DFT results

Task: estimate the rev-vdW-DF2//r²SCAN+rVV10 result for the reaction HfCp(NMe2)3 → Hf(C5H5)(NMe2)2* + NMe2* (HfCp(NMe2)3 = (cyclopentadienyl)tris(dimethylamido)hafnium) at a full inhibitor layer of 2,2,6,6-tetramethyl-3,5-heptanedione (enol) (bound by Hthd → C11H19O2* + ½ H2; 1.3 per nm²) on bare Cu(111) (1.48 nm² cell) (remark: not checked against measurements; an unconfirmed saddle; the inhibitors move aside, over an unknown barrier).
Answer: transition-state energy relative to the separated reactants 1.41 eV, activation energy Ea referenced to the adsorbed state 2.20 eV and TS energy on the inhibited surface relative to that on the uninhibited surface, each at its best site 1.61 eV

Task: estimate the r²SCAN on r²SCAN+rVV10 geometries result for the reaction Si-N + H2O → Si-OH + H-N of one molecule with one Si-N bond in amorphous Si36N22C28H54 (SiCN:H, [H] = 39 at.%) (at a typical 1.72 Å bond making Si–N–Si angles of 120° and 127°, target Si bonded to 4 N, leaving N to 3 Si) (remark: barely checked against measurements; the glass is a bond-switching model; other bonds change too; probably about 0.2 eV too low, to judge by coupled cluster on molecules; the attacked bond doesn't fully break).
Answer: energy of the transition state with respect to the separated reactants (free molecule and glass) 1.64 eV and energy barrier relative to the most stable pre-reaction complex at the bond 1.86 eV

Q: What does optB88-vdW//r²SCAN+rVV10 give for the reaction HfCl4 → HfCl3* + Cl* at a full inhibitor layer of ethanol (bound by EtOH → C2H5O* + ½ H2; 6.7 per nm²) on clean tungsten (110) surface (cell footprint 1.48 nm²) (remark: not checked against measurements; includes a rearrangement of the surface; the inhibitors move aside, over an unknown barrier; the top may be a constrained point on the way into the layer)?
A: The transition-state energy relative to the separated reactants is 0.82 eV and the TS energy on the inhibited surface relative to that on the uninhibited surface, each at its best site is 3.26 eV.

Q: What does HSE06-D3(BJ)//r²SCAN+rVV10 give for the reaction O-H* + HfI4 → O-HfI3* + HI at a full inhibitor layer of bis(dimethylamino)dimethylsilane (bound by SiMe2(NMe2)2 + H* → SiC4H12N* + C2H7N; 2.1 per nm²) on a-SiO2 with an OH site density of 4.1 sites/nm² (cell footprint 1.45 nm²) (remark: not checked against measurements; one patch of a glass that a learned potential made; the slab has a lower form)?
A: The transition-state energy relative to the separated reactants is -0.30 eV, the activation energy Ea referenced to the adsorbed state is 0.64 eV, the TS energy on the inhibited surface relative to that on the uninhibited surface, each at its best site is 0.63 eV, the final-state energy with products adsorbed, relative to reactants at infinite separation is -0.41 eV and the ΔE_rxn (separated reactants → separated products) is -0.62 eV.

Q: What does r²SCAN+rVV10 give for the reaction [C4H10O3P]H* + HfCl4 → [C4H10O3P]HfCl3* + HCl at a full inhibitor layer of butylphosphonic acid (bound by BuPO3H2 → PC4H10O3* + ½ H2; 5.7 per nm²) on clean ruthenium (0001) surface (cell footprint 1.57 nm²) (remark: not checked against measurements; a higher saddle may lie on the way; an unconfirmed saddle; the reference layer relaxed to a lower form)?
A: The transition-state energy relative to the separated reactants is 1.03 eV and the activation energy Ea referenced to the adsorbed state is 1.46 eV.

Q: What does rev-vdW-DF2//r²SCAN+rVV10 give for the reaction Hf(NMe2)4 → C8H23HfN4* + H* (by C-H scission; Hf(NMe2)4 = tetrakis(dimethylamido)hafnium) at a full inhibitor layer of aniline (bound by aniline → aniline*; 1.8 per nm²), less one molecule per cell, on clean platinum (111) surface (cell footprint 1.67 nm²) (remark: not checked against measurements)?
A: The transition-state energy relative to the separated reactants is -1.01 eV, the activation energy Ea referenced to the adsorbed state is 0.94 eV, the TS energy on the inhibited surface relative to that on the uninhibited surface, each at its best site is 1.76 eV and the final-state energy with products adsorbed, relative to reactants at infinite separation is -1.54 eV.

Task: estimate the r²SCAN on r²SCAN+rVV10 geometries result for the reaction Si-O + HF → Si-F + H-O of one molecule with one Si-O bond in a-SiO_x with x = 1.5 (simulation cell: Si44O66) (at one 1.65 Å bond picked for a low product, with the attacked Si bonded to 2 O and 2 Si, and the leaving O to 2 Si at an angle of 153° to the bond) (remark: barely checked against measurements; the glass is a bond-switching model; probably about 0.2 eV too low, to judge by coupled cluster on molecules).
Answer: energy of the transition state with respect to the separated reactants (free molecule and glass) 0.62 eV and energy barrier relative to the most stable pre-reaction complex at the bond 0.91 eV

Q: What does HSE06-D3(BJ)//r²SCAN+rVV10 give for the reaction [C6H5N]H* + Hf(NMe2)4 → [C6H5N]Hf(NMe2)3* + HNMe2 (Hf(NMe2)4 = tetrakis(dimethylamido)hafnium) at a full inhibitor layer of aniline (bound by aniline + OH* → C6H6N* + H2O; 4.3 per nm²) on a-InGaZnO4 with an OH site density of 6.9 sites/nm² (cell footprint 1.16 nm²) (remark: not checked against measurements; a higher saddle may lie on the way; from a constrained structure, not a true saddle; one patch of a glass that a learned potential made; the slab has a lower form)?
A: The transition-state energy relative to the separated reactants is 2.56 eV and the activation energy Ea referenced to the adsorbed state is 3.42 eV.

Q: What does r²SCAN+rVV10 give for the reaction Si-H* + Ru(EtCp)2 → Si-Ru(EtCp)* + EtCpH (Ru(EtCp)2 = bis(ethylcyclopentadienyl)ruthenium) at a full inhibitor layer of (dimethylamino)trimethylsilane (bound by SiMe3(NMe2) + H* → SiC3H9* + C2H7N; 3.4 per nm²), less one molecule per cell, on dimerized Si(100)-(2×1) slab bearing one OH per dimer along one side of the row and one H per dimer along the other (cell footprint 1.18 nm²) (remark: not checked against measurements)?
A: The transition-state energy relative to the separated reactants is 2.58 eV, the activation energy Ea referenced to the adsorbed state is 3.52 eV, the final-state energy with products adsorbed, relative to reactants at infinite separation is 1.51 eV and the ΔE_rxn (separated reactants → separated products) is 1.40 eV.

Q: What does HSE06-D3(BJ)//r²SCAN+rVV10 give for the reaction O-H* + Ru(tmm)(CO)3 → O-Ru(CO)3(tmm·H)* (Ru(tmm)(CO)3 = tricarbonyl(trimethylenemethane)ruthenium) at a full inhibitor layer of aniline (bound by aniline + OH* → C6H6N* + H2O; 4.2 per nm²) on amorphous HfO2 with 6.7 OH per nm² (1.19 nm² cell) (remark: not checked against measurements; from a constrained structure, not a true saddle; one patch of a glass that a learned potential made)?
A: The transition-state energy relative to the separated reactants is 4.46 eV, the activation energy Ea referenced to the adsorbed state is 5.00 eV and the TS energy on the inhibited surface relative to that on the uninhibited surface, each at its best site is 4.07 eV.

Task: estimate the r²SCAN on r²SCAN+rVV10 geometries result for the reaction Si-N + H2O → Si-OH + H-N of one molecule with one Si-N bond in amorphous silicon nitride with excess silicon and 13 at.% incorporated H (SiN:H, simulated as Si52N56H16) (one bond picked for low ETS, r = 1.78 Å, attacked Si coordination: 3 N + 1 Si, leaving N coordination: 3 Si at 103°/113° to the bond) (remark: barely checked against measurements; the glass is a bond-switching model; probably about 0.2 eV too low, to judge by coupled cluster on molecules).
Answer: energy of the transition state with respect to the separated reactants (free molecule and glass) 0.02 eV and energy barrier relative to the most stable pre-reaction complex at the bond 0.42 eV

Q: What does optB88-vdW//r²SCAN+rVV10 give for the reaction [CH3O]* + Mo(NtBu)2(NMe2)2 → NMe2* + [CH3O]Mo(NtBu)2(NMe2) (Mo(NtBu)2(NMe2)2 = bis(tert-butylimido)bis(dimethylamido)molybdenum) at a full inhibitor layer of trimethoxy(propyl)silane (bound by Si(nPr)(OMe)3 → SiC5H13O2* + CH3O*; 1.7 per nm²), less one molecule per cell, on bare TiN(100) (1.78 nm² cell) (remark: not checked against measurements; from a constrained structure, not a true saddle; the constraint may raise the top; the products lie above the transition state)?
A: The transition-state energy relative to the separated reactants is -0.17 eV.